First-principles data

LDA (VWN) predicts that LiBeP (lithium beryllium phosphide) (space group P4/nmm, No. 129) (under uniaxial strain of -0.75% in the [001] direction) has a m_h* (harmonic average over directions) of 0.354 m_0.
r²SCAN gives MgPdO3 (space group P6322) a m_h* (harmonic average over directions) of 3.279 m_0.
GGA-PBEsol gives Cd4MgS4Se (space group R3m) a m_h* (harmonic average over directions) of 0.349 m_0, an isotropic shear modulus μ (Hill approximation) of 17.16 GPa, a modulus of elasticity (Hill average) of 46.88 GPa, an elastic constant C11 of 86.94 GPa and an elastic constant C12 of 46.62 GPa.
r2SCAN+rVV10 gives Ca2LaNbO6 (space group R3) a m_h* (harmonic average over directions) of 2.902 m_0.
LDA gives MgSiPAs (space group I2₁2₁2₁, No. 24) a m_h* (harmonic average over directions) of 0.279 m_0.
r²SCAN predicts that cesium niobate (CsNbO₃) (space group P4mm, No. 99) (remark: doubtful) has a m_h* (harmonic average over directions) of 1.609 m_0.
HSE gives Cd3Sn2ZnO6 (space group C2) (remark: doubtful) a m_h* (harmonic average over directions) of 1.306 m_0.
OFR2 predicts that Al7N2P5 (space group R3m) has a m_h* (harmonic average over directions) of 0.441 m_0.